DFT results

Within MACE-MPA-0 (machine-learned potential), Mo$_3$W$_2$Nb$_2$C$_7$ [P3m1] is found to have a bulk modulus of 385 GPa.

Rh$_7$Sc$_4$Ge$_6$ [Im$\bar{3}$m] was studied in HISS, where its density of states within about 0.4 eV of the Fermi level equals 0.306 states/eV per atom.

Within HSEsol, Sr5Ag3 [Fmmm] is found to have a density of states within about 0.4 eV of the Fermi level of 0.589 states/eV per atom.

A sheet of HfVS2Se2 [Cm] (1 layer) was studied in DFT (LDA), where its net magnetic moment equals 0.18 μB per atom.

Within DFT-PBEsol, Al$_5$Rh$_6$Mn(010) surface [Cmmm] (6.3 Å thick film) is found to have a work function of 4.89 eV.

Within r2SCAN+D3(BJ), Zr$_3$Hf$_2$Se$_{10}$ [C2/m] is found to have a hole mass (harmonic mean over directions) of 0.543 m_e.

CaYPt2 [Amm2] was studied in PET-OMAD-S (machine-learned potential), where its shear modulus (Hill average) equals 33.28 GPa, its Young's modulus (Hill average) equals 88.39 GPa, its Poisson's ratio (Hill average) equals 0.328, its longitudinal speed of sound in a polycrystal equals 3.612 km/s, its transverse speed of sound in a polycrystal equals 1.828 km/s and its elastic Debye temperature equals 218.9 K.

Within MS0, neutral silver on the cobalt site ($\mathrm{Ag_{Co}}$) in Al$_4$AgCo$_2$ [R$\bar{3}$m] (28-atom supercell) is found to have a density of states within about 0.4 eV of the Fermi level of 0.391 states/eV per atom, a spin polarisation near the Fermi level of -13.55 %, a net spin moment of the cell of 5.743 μB and a largest spin moment on one atom of 0.974 μB.

MgTiIrGa [F-43m] was studied in DFT (LDA), where its hole mass (harmonic mean over directions) equals 0.701 m_e.

Within DFT-PBEsol, a neutral vacancy on the oxygen sublattice ($\mathrm{V_{O}}$) (site 9 of 9) in Y$_2$La$_4$O$_9$ [Cm] (30-atom supercell) is found to have a calculated widest gap near the Fermi level of 2.759 eV and a calculated gap between filled and empty levels of 0.636 eV.

A (010) film of FeCoSi (about 7 Å thick, with Zr for the outermost Co) was studied in DFT-HSE06, where its density of states within about 0.2 eV of the Fermi level equals 0.423 states/eV per atom, its spin polarisation near the Fermi level equals -25.66 % and its largest spin moment on one atom equals 2.974 μB.

Ga$_3$In$_2$Sb$_5$(100) surface [I$\bar{4}$m2] (8.9 Å thick film) was studied in DFT-r2SCAN, where its ionization potential equals 4.69 eV.

Within DFT-HSE06, a neutral vacancy on the iron sublattice ($\mathrm{V_{Fe}}$) in PtIr$_6$Fe [P4/mmm] (32-atom supercell) is found to have a density of states within about 0.4 eV of the Fermi level of 0.800 states/eV per atom, a spin polarisation near the Fermi level of 2.44 % and a largest spin moment on one atom of 3.657 μB.

Within DFT (LDA), CrCoP$_2$ [P2$_1$/m] is found to have a density of states within about 0.4 eV of the Fermi level of 0.661 states/eV per atom.

S substituting for I (1-fold site) in TeI4 [P-1] (1 in 24) was studied in SOGGA (remark: doubtful: it includes the strain energy of another functional's geometry), where its substitution energy equals 1.73 eV.

GaZn$_2$PN$_4$ [I$\bar{4}$] was studied in vdW-DF2, where its calculated smallest direct gap equals 3.064 eV.

Within r2SCAN+rVV10, a neutral Nb-on-Mo antisite in NbMoO4 [I-4m2] (30-atom cell, from the pure elements) is found to have a formation energy of -2.69 eV.

Within r2SCAN+D3(BJ)-ATM, a substitutional niobium impurity at the scandium site ($\mathrm{Nb_{Sc}}$) (3-fold site) in Sc$_3$C$_2$Sb [P6$_3$/mmc] (1/18 substitution) (remark: doubtful: the cells may differ in a second way, such as a distortion that only some of them made, so their differences needn't come from the stated change) is found to have a substitution energy of -1.23 eV.

Within DFT-PBEsol, Si substituting for Sb (site 3 of 6) in InGa2Sb3 [P3m1] (1 in 18) is found to have a calculated gap between filled and empty levels of 0.000 eV.

Ga$_4$CoRh$_2$La(11$\bar{2}$0) surface [R$\bar{3}$m] (4.2 Å thick film) was studied in DFT-PBEsol, where its density of states within about 0.2 eV of the Fermi level equals 0.660 states/eV per atom.

The neutral platinum self-interstitial ($\mathrm{Pt_{i}}$) in In$_3$AgAuPtY$_3$ [P3] (27-atom supercell) was studied in r2SCAN+D3(BJ)-ATM, where its density of states within about 0.4 eV of the Fermi level equals 0.384 states/eV per atom.

Within DFT-HSE06, the (10-10) surface of Ca2Cu3Zn [P63/mmc] (13.8 Å film) (remark: doubtful: it includes the strain energy of another functional's geometry) is found to have a surface energy of 0.63 J/m².

Within DFT-r2SCAN, AlGa$_2$MgCa(100) surface [I$\bar{4}$m2] (6.4 Å thick film) is found to have a surface energy of 1.10 J/m².

Within rev-vdW-DF2, Pd$_5$RuGeSi$_2$ [Amm2] is found to have a density of states within about 0.2 eV of the Fermi level of 0.463 states/eV per atom.